DFT results

rev-vdW-DF2 predicts that Zn(C₂H₅)F_ads on iridium (111) (remark: some starts fell apart, so it may be short-lived) has a d_min(Zn–Ir), adsorbate Zn to surface Ir of 2.68 Å, a d_min(F–Ir), adsorbate F to surface Ir of 2.10 Å, a length of the Zn–C bond in the adsorbed state of 1.98 Å, a length of the C–H bond in the adsorbed state of 1.10 Å, an adsorbate C–C bond length of 1.52 Å and a length of the Zn–F bond in the adsorbed state of 2.03 Å.